DFT results

transition-state theory on r²SCAN+rVV10 run on methylated amorphous SiO₂ as a model for SiOCH, with 2.8 Si–CH₃ nm⁻² and 1.4 OH nm⁻², reaction O-[C4H12NSi]* + CoCp2 → O-Co(C5H5)* + [C4H12NSi]C5H5 (CoCp2 = bis(cyclopentadienyl)cobalt) at a full inhibitor layer of bis(dimethylamino)dimethylsilane (bound by SiMe2(NMe2)2 + H* → SiC4H12N* + C2H7N; 0.7 per nm²), 1.45 nm² slab cell, gas phase at 10 Pa (remark: not checked against measurements; from a constrained structure, not a true saddle; one patch of a glass that a learned potential made; the final products' energy is unknown; the slab may have a lower form; with estimated vibrations) finished: log10 of the net rate per site in s⁻¹, ignoring competing reactions (150 °C) = -45.3, log10 of the net rate per site in s⁻¹, ignoring competing reactions (250 °C) = -36.7, log10 of the net rate per site in s⁻¹, ignoring competing reactions (350 °C) = -30.8
r2SCAN meta-GGA run on gadolinium-doped wurtzite Al₀.₆₇Sc₀.₃₃N (8.33% of cation sites), zero external stress, random alloy modelled by one Al₂₈Sc₁₆Gd₄N₄₈ SQS, no domain walls (remark: the same calculation in r2SCAN+rVV10 missed its lab check) finished: piezoelectric constant d33 = 22.6 pm/V, piezoelectric constant d31 = -8.5 pm/V, piezoelectric constant d15 = -3.1 pm/V, piezoelectric constant d33,f of a clamped film (along c) = 11.85 pm/V
r2SCAN meta-GGA run on Pt (space group Fm3̄m), Cᵢ, lowest-energy site, C coordinated by 4 Pt (remark: run without spin, though r2SCAN would give the crystal moments) finished: vibrational energy ħω of C in the fixed host (lowest of three modes) = 85 meV, vibrational energy ħω of C in the fixed host (middle of three modes) = 85 meV, vibrational energy ħω of C in the fixed host (highest of three modes) = 85 meV
r²SCAN+rVV10 run on a free-standing (001) film of 8 cation layers cut from polar orthorhombic (Pca21) HfO2, polar axis c, bare, faces named by its polarization as cut (remark: not checked against measurements; the film left that phase as it relaxed, and what it became depends on the search) finished: mean bond length in cation layer 7 (counted from the polarization's positive face) = 2.114 Å, mean bond length in cation layer 8 (counted from the polarization's positive face) = 2.053 Å
ωB97M-V//r²SCAN+rVV10 run on β-Si₃N₄(0001) with mixed NH₂ (6.0 per nm²) and NH (6.0 per nm²) termination, reaction N-H* + AlMe3 → N-AlMe2* + CH4 (first ligand exchange), 1.50 nm² slab cell (remark: r2SCAN+rVV10 missed its lab check on barriers) finished: activation barrier (from the adsorbed state) = 1.35 eV, transition-state energy (relative to the separated reactants) = -0.11 eV, reverse barrier (from the adsorbed products) = 1.40 eV
r²SCAN+rVV10 run on vacancy-compensated Cd-doped Pca2₁ HfO₂, Cd on 9.38% of cation sites and vacancies on 4.69% of O sites, cell and ions relaxed to zero stress, single Hf₂₉Cd₃O₆₁ SQS cell finished: effective coordination number of Cd = 5.6, mean bond length of Cd = 2.269 Å, effective coordination number of Hf = 6.5, mean bond length of Hf = 2.123 Å, effective coordination number of O = 3.4, mean bond length of O = 2.130 Å
RPBE//rev-vdW-DF2 run on the reaction NH2NH* → NHNH* + H* on Ru(0001) precovered with 9.8 F per nm², 1.02 nm² cell finished: activation barrier from the adsorbed reactant = 1.96 eV, reverse activation barrier from the separately adsorbed products = 0.89 eV, energy of the transition state less that on the clean surface, both relative to the gas = 0.28 eV
r2SCAN meta-GGA run on amorphous InGaZnO4 (cooled at 270 K/ps), O atom (bonded to 2 In and 1 Ga; to 2 In, 1 Ga and 1 Zn without the defect; 3.05 Å from the defect) at interstitial H (charge -1; as a hydroxyl; nearest metals Zn at 2.5 Å, Ga at 2.8 Å, In at 2.9 Å, Zn at 3.0 Å and Ga at 3.1 Å) (remark: not checked against measurements; a learned potential made the glass; metals trap two of the electrons, and in HSE06 such forms are almost never as stable as charge +1; includes a lasting rearrangement of the glass; without the cell's charged background, about 0.2 eV higher per unit of positive charge; with the core hole its sign may differ) finished: initial-state O 1s binding-energy shift (relative to its element's mean in the defect-free film) = 0.17 eV, initial-state O 1s binding-energy shift (relative to the same atom without the defect) = -0.21 eV